Compound; System; Functional; Remark; Result
gaseous HfF4(OH2); name: aquatetrafluorohafnium; ωB97X-D3(BJ); -; "min. Hf-F distance (centre to ligand) 1.910 Å; longest center-to-ligand Hf–F distance 1.933 Å; Hf–O distance 2.365 Å; min ∠F-Hf-F 100 deg; largest angle subtended at Hf by two F atoms 120 deg; minimum F-Hf-O angle 76 deg"
gaseous HfF4(NHMe2)⁻; doublet, anion of: (dimethylamine)tetrafluorohafnium; ωB97X-D3(BJ); the ion is at best metastable; "min. Hf-F distance (centre to ligand) 1.960 Å; longest center-to-ligand Hf–F distance 2.018 Å; Hf–N distance 2.449 Å; min ∠F-Hf-F 90 deg; largest angle subtended at Hf by two F atoms 166 deg; minimum F-Hf-N angle 73 deg"
gaseous HfF3(OH)⁻; doublet, anion of: trifluoro(hydroxo)hafnium; ωB97X-D3(BJ); -; "min. Hf-F distance (centre to ligand) 1.976 Å; longest center-to-ligand Hf–F distance 1.998 Å; Hf–O distance 2.016 Å; min ∠F-Hf-F 92 deg; largest angle subtended at Hf by two F atoms 168 deg; minimum F-Hf-O angle 90 deg"
gaseous HfF4(AsH3)⁻; doublet, anion of: (arsine)tetrafluorohafnium; ωB97X-D3(BJ); -; "min. Hf-F distance (centre to ligand) 1.961 Å; longest center-to-ligand Hf–F distance 1.982 Å; Hf–As distance 2.789 Å; minimum As-Hf-F angle 82 deg; widest angle at hafnium between Hf–As and Hf–F bonds 140 deg; min ∠F-Hf-F 94 deg"